Q: What does r2SCAN+rVV10 give for a substrate-free HfO2 film with a thickness of 6 cation layers, cut parallel to the (010) plane of the polar Pca21 crystal (polar axis along c, 2 O replaced by NH on each surface per 26 Å² cell) (remark: not checked against measurements; the bare film is only metastable; sensitive to the arrangement of H)?
A: The ionization energy shift with respect to the bare film (referenced to the bulk band edge, average of both faces) is -1.62 eV.

Q: What does DFT-PBEsol give for the band of the O-H stretch of OH bonded to Si (one mode per cell) at the reacting site before the step O-SiMe3* + Si2Cl6 → O-Si(SiCl3)Cl2* + SiMe3Cl (earlier: SiMe3(NMe2) binds at O-H and loses NMe2 as HNMe2; SiCl3 = trichlorosilyl) on (101) surface of α-cristobalite SiO2 with 4.9 Q³ silanols/nm² (supercell cross-section 1.6 nm²) (remark: such values missed their lab check in r2SCAN+rVV10)?
A: The harm. freq. is 3651 cm-1.